Simulation summary

2×1-reconstructed (100) face of silicon with one hydrogen atom chemisorbed on every dimer atom, band of the O-C stretch of CH3 bonded to O (mixed with the Si-O stretch of O bonded to C and Si; 2 modes per cell) at the reacting site after the step Si-H* + SiPh(OMe)3 → Si-SiPh(OMe)2* + MeOH, 1.2 nm² cell / GGA-PBEsol (remark: not checked against measurements; the product may have lower forms) / infrared intensity I_⊥ (per cell, field perpendicular to the surface plane): 34 km/mol
OH-terminated α-cristobalite SiO2(101) with 4.9 single Si-OH groups per nm², band of the O-H stretch of weakly hydrogen-bonded OH bonded to Si (3 modes per cell) at the reacting site after the step O-SiMe3* + SiCl4 → O-SiCl3* + SiMe3Cl (earlier: SiMe3(NMe2) binds at O-H and loses NMe2 as HNMe2), 1.6 nm² cell / r²SCAN+rVV10 (remark: not checked against measurements; the product may have lower forms) / infrared intensity I_⊥ (per cell, field perpendicular to the surface plane): 85 km/mol